monoclinic CsRbPuO<sub>2</sub>Br<sub>4</sub> in Cm; DFT-PBEsol; mean distance from Cs to its 11 nearest neighbours 3.687 Å; mean distance from Rb to its 11 nearest neighbours 3.673 Å